[r2SCAN with spin–orbit coupling + Boltzmann transport with a constant relaxation time] SrPdGa3 (space group Cmcm), r2SCAN structure, axes c < a < b (remark: the same calculation in r2SCAN missed its lab check on Hall coefficients for a constant mean free path; a component's sign depends on the scattering that is assumed): weak-field ordinary Hall coefficient at 295 K with the magnetic field along the a axis = 2.01 ×10⁻¹⁰ m³/C, ordinary Hall effect (OHE) coefficient in a weak b-axis magnetic field at 295 K (negative for electrons) = -0.710 ×10⁻¹⁰ m³/C, 295 K low-field ordinary Hall coefficient (B along c, electrons negative, holes positive) = -1.26 ×10⁻¹⁰ m³/C, direction-averaged ordinary low-field Hall coefficient R_H at 295 K (negative for electrons) = 0.014 ×10⁻¹⁰ m³/C
[DFT (r2SCAN)] one added water molecule (whole or as two hydroxyls) in amorphous In-Ga-Zn oxide (In:Ga:Zn = 3:1:2), at a site beside a void where it rests at charge 0 as two hydroxyls, with O bonded to Zn at 1.90 Å, Zn at 1.96 Å, and O bonded to Zn at 1.93 Å, Zn at 2.04 Å, Zn at 2.13 Å, Fermi level at the conduction band minimum, against water vapour (remark: a learned potential made the glass; not checked against measurements, and a related check on crystals missed; without dispersion; one site in one model; includes a lasting rearrangement of the glass): E_form, charge state 0 = -1.95 eV
[harmonic transition-state theory on RPBE//rev-vdW-DF2] the reaction SiI2N(C(CH3)(NCH3))(CH3)* → SiIN(C(CH3)(NCH3))(CH3)* + I* on Co/Si-terminated CoSi(100) (remark: the saddle has no imaginary mode on a rigid slab): log10(k_f/s⁻¹) at 200 °C = 11.4, log10(k_f/s⁻¹) at 300 °C = 11.7, log10(k_f/s⁻¹) at 400 °C = 11.9
[detailed balance with unit sticking on optB88-vdW//rev-vdW-DF2] AlH₂(N(CH₃)₂) on NiAl(110), mixed Al/Ni termination (remark: the same calculation in rev-vdW-DF2 missed its lab check on binding energies): log₁₀ of the desorption rate coefficient in s⁻¹ at 200 °C = -6.2, log₁₀ of the desorption rate coefficient in s⁻¹ at 300 °C = -2.0, log₁₀ of the desorption rate coefficient in s⁻¹ at 400 °C = 0.9
[DFT (r2SCAN)] indium zinc oxide (amorphous, 1 In per 3 Zn), O atom (bonded to 3 In and 2 Zn at 2.04 to 2.56 Å), defect-free, quenched sample 4 (remark: such values missed their lab check; a learned potential made the glass): ¹⁷O quadrupole coupling C_Q (eQV_zz/h) = 1.05 MHz, asymmetry parameter η of the electric field gradient tensor = 0.73
[harmonic transition-state theory on r2SCAN+rVV10//rev-vdW-DF2] CHC(O)CF(O)O(ads) → CHC(O)CFO(ads) + O(ads) on the Cu(111) surface (remark: the same calculation in rev-vdW-DF2 missed its lab check on barriers): log10(k_f/s⁻¹) at 200 °C = 9.3, log10(k_f/s⁻¹) at 300 °C = 10.0, log10(k_f/s⁻¹) at 400 °C = 10.5, log₁₀(k_−1/s⁻¹), reverse step, per site with θ = 1 for each reacting adsorbate, T = 300 °C = 5.2
[LAK on r2SCAN geometries] amorphous InGaZnO_x (In/Ga/Zn molar ratio 4/1/1), In atom (neighbours O at 2.12, 2.19, 2.20, 2.28, 2.30 and 2.31 Å; nearest metal Ga at 3.13 Å; 3.01 Å from the defect) at interstitial H (charge 0; as H on metal; nearest metals In at 2.2 Å, In at 2.6 Å, Ga at 2.6 Å, In at 2.7 Å and In at 3.0 Å) (remark: a learned potential made the glass; the structure isn't a minimum in HSE06; the isotropic part lacks core polarization; this form is never the stable one in HSE06): Fermi contact term for ¹¹⁵In = -26.9 MHz, ¹¹⁵In hyperfine coupling tensor principal component (smallest in magnitude) = -26.5 MHz, ¹¹⁵In A-tensor principal value (middle by absolute value) = -27.1 MHz, ¹¹⁵In HFCC (largest-magnitude principal component) = -27.2 MHz
[scalar-relativistic r2SCAN] Mg–Ru pair (neutral atoms, isolated), lowest electronic state found, spin-unrestricted: net unpaired electron count at an internuclear distance of 0.2 Å = 2, net unpaired electron count at an internuclear distance of 0.25 Å = 2, net unpaired electron count at an internuclear distance of 0.3 Å = 2, net unpaired electron count at an internuclear distance of 0.35 Å = 0.00, net unpaired electron count at an internuclear distance of 0.4 Å = 0.00, net unpaired electron count at an internuclear distance of 0.45 Å = 0.00